Computed values

| Formula | Space group | System | Theory | γ_surf [J/m^2] |
|---|---|---|---|---|
| monoclinic cobalt diantimonide | No. 14 | (11-1)-oriented surface, spin-restricted | r2SCAN | 1.06 |
| Ag2Rb3H4I4F5 | No. 111 | (100)-oriented surface | r2SCAN | 0.16 |
| Hf2CO | Fd-3m | (100) surface | r2SCAN | 1.84 |
| Co13Mn8Sb8 | No. 119 | (101)-oriented surface | r2SCAN | 1.64 |
| Bi4Pb3Ni2 | No. 31 | (012)-oriented surface, spin-restricted | r2SCAN | 0.21 |
| monoclinic Ta6S | - | (100)-oriented surface | r2SCAN | 2.24 |
| LaB6 (lanthanum hexaboride) | No. 221 | (111)-oriented surface | r2SCAN | 1.63 |
| Ta2InBa4TlO12 | No. 148 | (01-18)-oriented surface | r2SCAN | 1.18 |